DFT results

Calculations on InAg6Al in P4/mmm with GAM yield an enthalpy of formation of 0.01 eV atom⁻¹.
Calculations on MgTi2N in C2/m, #12 with WC (remark: doubtful: it includes the strain energy of another functional's geometry) yield an enthalpy of formation of -1.12 eV atom⁻¹.
Calculations on Ca2Pd6B in Fm-3m, #225 with rVV10 (remark: doubtful: it includes the strain energy of another functional's geometry) yield an enthalpy of formation of -0.65 eV atom⁻¹.
Calculations on CaBPO5 in P3221 with DFT-LDA yield an enthalpy of formation of -3.05 eV atom⁻¹.
Calculations on ordered GeSe0.6Te0.4 in R-3m, #166 with MACE-MPA-0 (machine-learned potential) yield an enthalpy of formation of -0.17 eV atom⁻¹.
Calculations on YMnPtP2 in I-4m2, #119 with DFT (PBEsol) yield an enthalpy of formation of -0.95 eV atom⁻¹.
With DFT (PBEsol), we obtain for Hg2Zn4SSe5 in Cm, #8 an enthalpy of formation of -0.52 eV atom⁻¹.
Calculations on Rb2CdGeSe4 in I-4, #82 with r2SCAN meta-GGA yield an enthalpy of formation of -0.94 eV atom⁻¹.
Calculations on Au3AgIn5 in I-4m2, #119 with PET-OMat-S (machine-learned potential) yield an enthalpy of formation of -0.21 eV atom⁻¹.
With DFT (PBEsol), we obtain for Mg6SnO8 in Fm-3m, #225 an enthalpy of formation of -2.56 eV atom⁻¹.
Calculations on Ti3MoSe8 in P-3m1, #164 with MACE-MPA-0 (machine-learned potential) (remark: doubtful: it includes the strain energy of another functional's geometry) yield an enthalpy of formation of -0.92 eV atom⁻¹.
With SOGGA, we obtain for RhAu8 in I4/mmm, #139 an enthalpy of formation of 0.06 eV atom⁻¹.